formula & space group & method & ion-clamped dielectric constant (r²SCAN) \\
\hline
AlAgSiTe4 & I-4 & r²SCAN & 8.69 \\
Sn2HfO6 & Pbcn & r²SCAN & 4.21 \\
KGe3As3 & Pnma & r²SCAN & 9.10 \\
SnAlAgTe4 & I-4 & r²SCAN & 9.63 \\